Simulation summary

- FePt4Co2Ni (space group P-4m2, tetragonal): EAM (force field) FePt4Ni3–FePt4Co3 mixing energy (P-4m2 endmembers as reference) -0.867 meV/atom